compound; symmetry; functional; energy relative to the I-4 ordering [meV per atom]
Ag2InSbSe4; Fmm2; HSE06; -20.80